{"compound": "gaseous Si(NCO)3", "system": "name: tris(isocyanato)silicon", "method": "G0W0@ωB97X-D3(BJ)//ωB97X-D3(BJ)", "remark": "not checked against measurements", "electron binding energy of occupied level 1, numbered downward from the highest with degenerate levels taken together [eV]": 9.1, "electron binding energy of occupied level 2, numbered downward from the highest with degenerate levels taken together [eV]": 11.5, "electron binding energy of occupied level 3, numbered downward from the highest with degenerate levels taken together [eV]": 12.1, "electron binding energy of occupied level 4, numbered downward from the highest with degenerate levels taken together [eV]": 12.4, "electron binding energy of occupied level 5, numbered downward from the highest with degenerate levels taken together [eV]": 12.9, "electron binding energy of occupied level 6, numbered downward from the highest with degenerate levels taken together [eV]": 13.6}
{"compound": "gaseous GaF2(NH2)", "system": "name: amidodifluorogallium", "method": "G0W0@ωB97X-D3(BJ)//ωB97X-D3(BJ)", "electron binding energy of occupied level 1, numbered downward from the highest with degenerate levels taken together [eV]": 11.0}
{"compound": "gaseous ZrF(OH)3", "system": "name: fluorotrihydroxozirconium", "method": "G0W0@ωB97X-D3(BJ)//ωB97X-D3(BJ)", "remark": "not checked against measurements", "electron binding energy of occupied level 1, numbered downward from the highest with degenerate levels taken together [eV]": 11.6, "electron binding energy of occupied level 2, numbered downward from the highest with degenerate levels taken together [eV]": 12.0, "electron binding energy of occupied level 3, numbered downward from the highest with degenerate levels taken together [eV]": 12.6, "electron binding energy of occupied level 4, numbered downward from the highest with degenerate levels taken together [eV]": 14.2, "electron binding energy of occupied level 5, numbered downward from the highest with degenerate levels taken together [eV]": 14.6, "electron binding energy of occupied level 6, numbered downward from the highest with degenerate levels taken together [eV]": 17.0}
{"compound": "gaseous RuH2(PF3)2", "system": "name: dihydridobis(trifluorophosphine)ruthenium", "method": "G0W0@ωB97X-D3(BJ)//ωB97X-D3(BJ)", "remark": "not checked against measurements", "electron binding energy of occupied level 1, numbered downward from the highest with degenerate levels taken together [eV]": 9.0, "electron binding energy of occupied level 2, numbered downward from the highest with degenerate levels taken together [eV]": 9.2, "electron binding energy of occupied level 3, numbered downward from the highest with degenerate levels taken together [eV]": 9.7, "electron binding energy of occupied level 4, numbered downward from the highest with degenerate levels taken together [eV]": 12.0, "electron binding energy of occupied level 5, numbered downward from the highest with degenerate levels taken together [eV]": 12.3, "electron binding energy of occupied level 6, numbered downward from the highest with degenerate levels taken together [eV]": 12.4}
{"compound": "gaseous Cu(OtBu)", "system": "name: (tert-butoxo)copper", "method": "G0W0@ωB97X-D3(BJ)//ωB97X-D3(BJ)", "remark": "not checked against measurements", "electron binding energy of occupied level 1, numbered downward from the highest with degenerate levels taken together [eV]": 8.4, "electron binding energy of occupied level 2, numbered downward from the highest with degenerate levels taken together [eV]": 8.6, "electron binding energy of occupied level 3, numbered downward from the highest with degenerate levels taken together [eV]": 10.0, "electron binding energy of occupied level 4, numbered downward from the highest with degenerate levels taken together [eV]": 10.6, "electron binding energy of occupied level 5, numbered downward from the highest with degenerate levels taken together [eV]": 10.7, "electron binding energy of occupied level 6, numbered downward from the highest with degenerate levels taken together [eV]": 11.9}
{"compound": "gaseous InMeBr2", "system": "name: dibromo(methyl)indium", "method": "G0W0@ωB97X-D3(BJ)//ωB97X-D3(BJ)", "electron binding energy of occupied level 1, numbered downward from the highest with degenerate levels taken together [eV]": 10.3}
{"compound": "gaseous VCl3(NEt2)", "system": "name: trichloro(diethylamido)vanadium", "method": "G0W0@ωB97X-D3(BJ)//ωB97X-D3(BJ)", "remark": "not checked against measurements", "electron binding energy of occupied level 1, numbered downward from the highest with degenerate levels taken together [eV]": 9.1, "electron binding energy of occupied level 2, numbered downward from the highest with degenerate levels taken together [eV]": 9.6, "electron binding energy of occupied level 3, numbered downward from the highest with degenerate levels taken together [eV]": 9.9, "electron binding energy of occupied level 4, numbered downward from the highest with degenerate levels taken together [eV]": 11.1, "electron binding energy of occupied level 5, numbered downward from the highest with degenerate levels taken together [eV]": 11.5, "electron binding energy of occupied level 6, numbered downward from the highest with degenerate levels taken together [eV]": 11.8}
{"compound": "gaseous SiOF", "system": "name: fluorooxosilicon", "method": "G0W0@ωB97X-D3(BJ)//ωB97X-D3(BJ)", "remark": "not checked against measurements", "electron binding energy of occupied level 1, numbered downward from the highest with degenerate levels taken together [eV]": 11.1, "electron binding energy of occupied level 2, numbered downward from the highest with degenerate levels taken together [eV]": 12.1, "electron binding energy of occupied level 3, numbered downward from the highest with degenerate levels taken together [eV]": 12.5, "electron binding energy of occupied level 4, numbered downward from the highest with degenerate levels taken together [eV]": 13.9, "electron binding energy of occupied level 5, numbered downward from the highest with degenerate levels taken together [eV]": 14.9, "electron binding energy of occupied level 6, numbered downward from the highest with degenerate levels taken together [eV]": 17.3}
{"compound": "gaseous BF(NH3)", "system": "name: amminefluoroboron", "method": "G0W0@ωB97X-D3(BJ)//ωB97X-D3(BJ)", "electron binding energy of occupied level 1, numbered downward from the highest with degenerate levels taken together [eV]": 9.8, "electron binding energy of occupied level 2, numbered downward from the highest with degenerate levels taken together [eV]": 11.5, "electron binding energy of occupied level 3, numbered downward from the highest with degenerate levels taken together [eV]": 16.8, "electron binding energy of occupied level 4, numbered downward from the highest with degenerate levels taken together [eV]": 17.6}
{"compound": "gaseous V(NH2)", "system": "name: amidovanadium", "method": "G0W0@ωB97X-D3(BJ)//ωB97X-D3(BJ)", "remark": "not checked against measurements", "electron binding energy of occupied level 1, numbered downward from the highest with degenerate levels taken together [eV]": 6.6, "electron binding energy of occupied level 2, numbered downward from the highest with degenerate levels taken together [eV]": 7.4, "electron binding energy of occupied level 3, numbered downward from the highest with degenerate levels taken together [eV]": 7.7, "electron binding energy of occupied level 4, numbered downward from the highest with degenerate levels taken together [eV]": 9.1, "electron binding energy of occupied level 5, numbered downward from the highest with degenerate levels taken together [eV]": 12.4, "electron binding energy of occupied level 6, numbered downward from the highest with degenerate levels taken together [eV]": 15.4}
{"compound": "gaseous OsO3", "system": "name: osmium trioxide", "method": "G0W0@ωB97X-D3(BJ)//ωB97X-D3(BJ)", "remark": "not checked against measurements", "electron binding energy of occupied level 1, numbered downward from the highest with degenerate levels taken together [eV]": 11.2, "electron binding energy of occupied level 2, numbered downward from the highest with degenerate levels taken together [eV]": 13.3, "electron binding energy of occupied level 3, numbered downward from the highest with degenerate levels taken together [eV]": 13.3, "electron binding energy of occupied level 4, numbered downward from the highest with degenerate levels taken together [eV]": 15.8, "electron binding energy of occupied level 5, numbered downward from the highest with degenerate levels taken together [eV]": 16.0, "electron binding energy of occupied level 6, numbered downward from the highest with degenerate levels taken together [eV]": 17.3}
{"compound": "gaseous Co(O2CH)", "system": "name: (formato)cobalt", "method": "G0W0@ωB97X-D3(BJ)//ωB97X-D3(BJ)", "remark": "not checked against measurements", "electron binding energy of occupied level 1, numbered downward from the highest with degenerate levels taken together [eV]": 7.6, "electron binding energy of occupied level 2, numbered downward from the highest with degenerate levels taken together [eV]": 7.9, "electron binding energy of occupied level 3, numbered downward from the highest with degenerate levels taken together [eV]": 8.2, "electron binding energy of occupied level 4, numbered downward from the highest with degenerate levels taken together [eV]": 9.1, "electron binding energy of occupied level 5, numbered downward from the highest with degenerate levels taken together [eV]": 9.4, "electron binding energy of occupied level 6, numbered downward from the highest with degenerate levels taken together [eV]": 9.7}
{"compound": "gaseous LaBr2(NH2)", "system": "name: amidodibromolanthanum", "method": "G0W0@ωB97X-D3(BJ)//ωB97X-D3(BJ)", "remark": "not checked against measurements", "electron binding energy of occupied level 1, numbered downward from the highest with degenerate levels taken together [eV]": 9.8, "electron binding energy of occupied level 2, numbered downward from the highest with degenerate levels taken together [eV]": 10.3, "electron binding energy of occupied level 3, numbered downward from the highest with degenerate levels taken together [eV]": 10.5, "electron binding energy of occupied level 4, numbered downward from the highest with degenerate levels taken together [eV]": 10.7, "electron binding energy of occupied level 5, numbered downward from the highest with degenerate levels taken together [eV]": 11.2, "electron binding energy of occupied level 6, numbered downward from the highest with degenerate levels taken together [eV]": 12.4}
{"compound": "gaseous HfCl3(NH2)", "system": "name: amidotrichlorohafnium", "method": "G0W0@ωB97X-D3(BJ)//ωB97X-D3(BJ)", "remark": "not checked against measurements", "electron binding energy of occupied level 1, numbered downward from the highest with degenerate levels taken together [eV]": 10.7, "electron binding energy of occupied level 2, numbered downward from the highest with degenerate levels taken together [eV]": 11.8, "electron binding energy of occupied level 3, numbered downward from the highest with degenerate levels taken together [eV]": 12.2, "electron binding energy of occupied level 4, numbered downward from the highest with degenerate levels taken together [eV]": 12.5, "electron binding energy of occupied level 5, numbered downward from the highest with degenerate levels taken together [eV]": 12.7, "electron binding energy of occupied level 6, numbered downward from the highest with degenerate levels taken together [eV]": 13.1}
{"compound": "gaseous BBr2(SH)", "system": "name: dibromo(sulfanyl)borane", "method": "G0W0@ωB97X-D3(BJ)//ωB97X-D3(BJ)", "electron binding energy of occupied level 1, numbered downward from the highest with degenerate levels taken together [eV]": 10.6, "electron binding energy of occupied level 2, numbered downward from the highest with degenerate levels taken together [eV]": 10.7, "electron binding energy of occupied level 3, numbered downward from the highest with degenerate levels taken together [eV]": 11.2, "electron binding energy of occupied level 4, numbered downward from the highest with degenerate levels taken together [eV]": 12.7, "electron binding energy of occupied level 5, numbered downward from the highest with degenerate levels taken together [eV]": 12.8, "electron binding energy of occupied level 6, numbered downward from the highest with degenerate levels taken together [eV]": 13.8}
{"compound": "gaseous GaMe(NH2)2", "system": "name: diamido(methyl)gallium", "method": "G0W0@ωB97X-D3(BJ)//ωB97X-D3(BJ)", "electron binding energy of occupied level 1, numbered downward from the highest with degenerate levels taken together [eV]": 9.1}